Q: What does PBEsol give for Y2Pt2In intermetallic (P4/mbm) (+3% isotropic strain within the (001) plane) (remark: doubtful)?
A: The mean density of states in a window of roughly ±0.2 eV centred on E_F is 0.476 states/eV per atom.

Task: estimate the HSE12s result for ScPt2Ag intermetallic (P4/mmm).
Answer: calculated energy band gap 0.00 eV

Task: estimate the LDA result for the sodium iron hydride Na2FeH4 (I4/mmm).
Answer: mean density of states in a window of roughly ±0.2 eV centred on E_F 0.484 states/eV per atom and degree of spin polarisation around E_F -80.19 %

Q: What does M11-L give for ordered Zn0.5Cd0.5SiAs2 (I-4)?
A: The effective mass of electrons is 0.11 m_e.

Q: What does PBEsol give for zinc pyrophosphate (Zn2P2O7) (P21/c)?
A: The calculated energy band gap is 3.89 eV.

When NiAs2 (Pnnm) is measured, the band gap is 0.05 eV (β, rammelsbergite, marcasite type, ceramic, thermal gap, approximate, from data at 400-500 K, resistivity vs temperature).
Q: What does r²SCAN+rVV10 give for marcasite-type nickel diarsenide?
A: The calculated energy band gap is 0.00 eV.

Task: estimate the r²SCAN+D3(BJ) result for ordered CrS1.5Se0.5 (P3m1) (-0.5% isotropic strain within the (0001) plane).
Answer: volume 16.8 A^3/atom

Q: What does rMS-RPBEl give for TiRu2Ni intermetallic (P4/mmm)?
A: The formation enthalpy is -0.31 eV per atom.

Q: What does SevenNet-0 (machine-learned potential) give for HoAs2O4Cl (P4/mmm) (remark: without LO-TO splitting)?
A: The ω_max(Γ) is 580 cm⁻¹.

Task: estimate the r2SCAN result for FeCo2Al4 intermetallic (I4/mmm) (remark: doubtful).
Answer: calculated energy band gap 0.00 eV

Task: estimate the SCAN result for Hf3IrAu2Al3 (P-62m) (at 4 GPa).
Answer: mean density of states in a window of roughly ±0.2 eV centred on E_F 0.434 states/eV per atom

Task: estimate the PBEsol result for Na2CuSbS4 (I-42m).
Answer: effective mass of electrons 0.21 m_e